DFT results

At the r²SCAN level, orthorhombic manganese uranium selenide (MnUSe$_3$) (Cmcm, #63) shows a magnetization M of 0.00 Bohr magnetons per atom.
At the r²SCAN level, tetragonal Ni$_2$PtIn intermetallic (P4/mmm, #123) shows a magnetization M of 0.23 Bohr magnetons per atom.